Simulation summary

clean (0001) surface of ruthenium, surface Ru atom (bonded to 9 Ru, and to Si of the adsorbate; level with the adsorbate-free surface's top heavy atom; one of 3 alike) beside reacted SiBr4 (split into BrSi (on Ru) and 3 × Br (on Ru)), adsorbed at an areal density of 0.99/nm² / r2SCAN+rVV10 (remark: other products may be lower) / d_min(Ru–Ru) 2.58 Å / length of the longest ruthenium–ruthenium bond 2.80 Å / substrate–adsorbate bond distance d(Ru–Si) 2.34 Å